Formula	Space group	System	Theory	Remark	Result
Zn2SnSiN4	Pmn21	Zn on Sn's site	r²SCAN with HSE06 band edges	further charges may be stable	number of unpaired electrons (q = -1) 1; number of unpaired electrons (q = -2) 0.00
(101) TiYSi surface	P4/nmm, tetragonal	top layer Si, then Ti	r²SCAN	-	μ_loc (topmost Ti atoms) 0.57 Bohr magnetons
Ge(SeO3)2	P21/c	Tb on Ge's site	r²SCAN with HSE06 band edges	-	non-4f unpaired-electron count for net charge +2 1; non-4f unpaired-electron count for net charge +1 0.00; non-4f unpaired-electron count for net charge 0 1; non-4f unpaired-electron count for net charge -1 0.00
Al3LiCs2F12	R-3m, rhombohedral	Al antisite on the Li site	r²SCAN with HSE06 band edges	further charges may be stable	PL FWHM (300 K, hole capture, initial charge 0) 0.90 eV